First-principles data

hexagonal Ga2Mo2C [P63/mmc] was studied in HSEsol, where its C33 equals 420.4 GPa, its C44 equals 97.62 GPa and its Hill-averaged Poisson ratio equals 0.258.

Within r2SCAN+SOC, the neutral Hf_Zr defect in orthorhombic TiZr2HfSi8 [Amm2] (vs. pure elements, 36 atoms/cell) (remark: doubtful: it includes the strain energy of another functional's geometry) is found to have a defect formation energy of 0.31 eV.

Within PBEsol, the (111) cubic NiRh3 surface [Pm-3m] (4.3 Å thin film) is found to have a WF of 5.24 eV.

monoclinic PtHf2Se4TeS [Cm] was studied in r2SCAN+D3(BJ), where its ΔH_f equals -1.13 eV/atom.

Within HSE06, the (11-20) trigonal SnPdAuAg surface [P3m1] (6.2 Å thin film) is found to have a WF of 4.40 eV.

tetragonal SnZn2S4 [P-42m] was studied in PBEsol, where its CBM effective mass equals 0.20 m0.

The (10-10) surface of InNiF6 [R-3] (4.4 Å film) was studied in HSE06 (remark: doubtful: the cells may be in different spin or electronic states, so their differences needn't come from the stated change), where its computed energy band gap equals 3.14 eV.

the (100) orthorhombic In4Co2Sc5 surface [Pbam] (7.5 Å thin film) was studied in LDA (remark: doubtful: it includes the strain energy of another functional's geometry), where its surface energy σ equals 1.42 J/m2.

Within HSE06, orthorhombic SnIn3Cu4 [Pmm2] is found to have a density of states N(E) averaged over approximately E_F ± 0.4 eV of 0.271 states/eV per atom.

calcite-type indium borate [R-3c] was studied in r2SCAN, where its harmonic mean of the directional hole effective masses equals 1.566 m0.

The Pb_Si defect in CdI2-type silicon disulfide (1 out of 9) was studied in r2SCAN+rVV10, where its a equals 3.343 Å, its lattice parameter c equals 5.944 Å, its mean distance between the dopant and its 6 nearest neighbours equals 2.563 Å and its relative variation of the volume per atom equals 4.737 %.

the (10-10) hexagonal CoNb surface [P63/mmc] (8.6 Å thin film) was studied in BEEF-vdW, where its density of states N(E) averaged over approximately E_F ± 0.2 eV equals 1.298 states/eV per atom.